Calculated properties

DFT-r2SCAN predicts that a substitutional Mn impurity at the Cu site in monoclinic GaCuSiO4 (Cc) (1/6 substitution) (remark: doubtful: the moment doesn't fit the electron count, so bands are partly filled on this k-mesh) has a net spin moment of the cell of 4.781 μB and a largest spin moment on one atom of 3.994 μB.

DFT-PBE predicts that a Ti<sub>i</sub><sup>0</sup> center in ordered Zr<sub>0.25</sub>Ti<sub>0.75</sub>O<sub>2</sub> (C222, #21) (supercell size: 36 atoms) (remark: doubtful) has a net spin moment of the cell of 2 μB.